Simulation summary

CaCdCl4, two-dimensional structure; HSEsol; ionization potential: 9.0 eV
BiSb5Te9, two-dimensional structure; revPBE; ionization potential: 5.0 eV
WMoTe4, two-dimensional structure, under an in-plane biaxial strain of -0.8%; LDA; ionization potential: 5.0 eV
hafnium(IV) selenide (HfSe2), two-dimensional structure, under an in-plane biaxial strain of -0.8%; PBEsol; ionization potential: 5.4 eV
Ge2SbAlS5, two-dimensional structure, under an in-plane biaxial strain of -0.8%; PBE (remark: doubtful); ionization potential: 4.7 eV
Al5InTe3Se3, two-dimensional structure, under an in-plane biaxial strain of +2%; LDA (remark: doubtful); ionization potential: 5.5 eV
Al2SeS, two-dimensional structure, keeping the Ga2SeS lattice; HSE06@PBE (remark: doubtful); ionization potential: 6.6 eV
germanium(II) selenide (GeSe), two-dimensional structure, under an in-plane biaxial strain of +3%; HSE06; ionization potential: 5.0 eV
WSe2, sheet; PBEsol; ionization potential: 5.1 eV
stannous selenide (SnSe), two-dimensional structure, under an in-plane biaxial strain of +1%; PBE; ionization potential: 4.5 eV
WMoS3Se, sheet, -1.6% uniaxial strain in its plane, at right angles to a shortest lattice vector; r2SCAN (remark: doubtful); ionization potential: 6.0 eV
titanium disulphide (TiS2), two-dimensional structure, keeping the TiSe2 lattice; LDA; ionization potential: 6.2 eV
SnBiSbTe4, two-dimensional structure, uniaxially strained in-plane by +3%, normal to a shortest lattice vector; HSE06@PBE; ionization potential: 5.3 eV
BiAs5Se2Te7, two-dimensional structure; LAK; ionization potential: 5.0 eV
Ge4S3Se, two-dimensional structure, keeping the Sn4S3Se lattice; LDA; ionization potential: 5.5 eV
manganous chloride (MnCl2), two-dimensional structure, keeping the MgCl2 lattice; WC; ionization potential: 6.2 eV